DFT results

GAM gives TaHfMo4 (P-3m1) (on the lattice of TaNbMo4) a density of states within about 0.2 eV of the Fermi energy of 0.846 states/eV per atom.